We ran r2SCAN+rVV10 + harmonic transition-state theory on rescaled r2SCAN geometries and vibrations on diffusion of interstitial B in Ti2N [No. 136] (in the direction of most rapid transport, [001]) (remark: not checked against measurements; one saddle of the network is mostly a move of host atoms, with an assumed prefactor) and found that its log10 of the diffusion coefficient in m²/s at 100 °C is -13.8, its log10 of the diffusion coefficient in m²/s at 400 °C is -10.9, its log10 of the diffusion coefficient in m²/s at 800 °C is -9.5, its effective activation energy of diffusivity, −k_B d(ln D)/d(1/T), at 400 °C is 0.48 eV and its log₁₀[D₀/(m² s⁻¹)] at 400 °C is -7.3.
When diffusion of interstitial Cl in Ti5Si3 [No. 193] (slowest axis, ∥ (001) plane) is calculated with RPBE + harmonic transition-state theory on rescaled r2SCAN geometries and vibrations (remark: not checked against measurements; one saddle of the network is mostly a move of host atoms, with an assumed prefactor), the log10 of the diffusion coefficient in m²/s at 100 °C is -86.8, the log10 of the diffusion coefficient in m²/s at 400 °C is -50.3, the log10 of the diffusion coefficient in m²/s at 800 °C is -33.4, the effective activation energy of diffusivity, −k_B d(ln D)/d(1/T), at 400 °C is 6.05 eV and the log₁₀[D₀/(m² s⁻¹)] at 400 °C is -5.0.
When diffusion of interstitial Br in IrSi [No. 62] (Br on the Si site with that Si atom displaced, slowest direction, along [001]) is calculated with r2SCAN + harmonic transition-state theory (remark: not checked against measurements; the lowest interstitial has a host atom off its site, which may take a high barrier to reach; the small cell strains the interstitial, raising its energy; the small cell strains the saddle, raising its energy; most of the impurity would be trapped at vacancies, so a measured diffusivity would be lower), the log10 of the diffusion coefficient in m²/s at 100 °C is -29.2, the log10 of the diffusion coefficient in m²/s at 400 °C is -19.4, the log10 of the diffusion coefficient in m²/s at 800 °C is -15.0, the effective activation energy of diffusivity, −k_B d(ln D)/d(1/T), at 400 °C is 1.61 eV and the log₁₀[D₀/(m² s⁻¹)] at 400 °C is -7.4.